Simulation summary

| compound | case | functional | remark | mean energy of the lowest minority-spin Ti d level in the conduction band (above the valence band edge) [eV] | bottom of the lowest minority-spin Ti d level in the conduction band (above the valence band edge) [eV] | top of the lowest minority-spin Ti d level in the conduction band (above the valence band edge) [eV] | filling of the lowest minority-spin Ti d level in the conduction band [%] | share on Ti of the lowest minority-spin Ti d level in the conduction band [%] |
|---|---|---|---|---|---|---|---|---|
| R3m-phase InGaZnO4 doped on the In site at Ti/(Ti + In) = 11.1 at.% (1.4×10²¹ Ti atoms/cm³) | non-SOC calculation, crystal with distinct Ga and Zn layers, ordered array of charge-neutral dopants, undoped lattice constants from r2SCAN | r2SCAN | not checked against measurements; its carriers are neither clearly free nor bound | 3.74 | 3.61 | 3.85 | 0.0 | 75 |
| R3m-phase InGaZnO4 doped on the Ga site at Ti/(Ti + Ga) = 25 at.% (3.1×10²¹ Ti atoms/cm³) | non-SOC calculation, crystal with distinct Ga and Zn layers, ordered array of charge-neutral dopants, undoped lattice constants from r2SCAN | TASK on r2SCAN geometries | not checked against measurements; dopant states pin the Fermi level, so the carrier count is an estimate | 4.91 | 4.79 | 5.07 | 0.0 | 62 |